{"formula": "V₂N (divanadium nitride)", "sg": "#162", "case": "Ag in an interstitial position", "xc": "r2SCAN meta-GGA", "q_Bader(Ag) [e]": -1.10, "magnetic moment on the Ag atom [μ_B]": 0, "V_rel [Å³]": 21.3, "minimum Ag-V distance [Å]": 2.30}